Computed values

ordered Mg0.4Zn0.6O in R3m, under 3 GPa pressure
functional: rigid-ion Morse (force field)
volume: 11.6 Å³/atom

Fe3Co3Ga2C in P4mm, at 3 GPa
functional: DFT-PBE
density of states within about 0.2 eV of the Fermi level: 0.668 states/eV per atom
spin polarisation near the Fermi level: -64.54 %
largest spin moment on one atom: 2.274 μB

willemite-II Si3N4, (111) in-plane biaxial strain of +3%
functional: DFT-r2SCAN
mean electronic relative permittivity: 4.526
lab value: unstrained Si3N4 (amorphous): electronic permittivity 3.8

HfAl4C4 in P-3m1
functional: SevenNet-l3i5 (machine-learned potential)
elastic constant C44: 111.9 GPa
Poisson's ratio (Hill average): 0.224
longitudinal speed of sound in a polycrystal: 7.992 km/s
transverse speed of sound in a polycrystal: 4.766 km/s
elastic Debye temperature: 689.3 K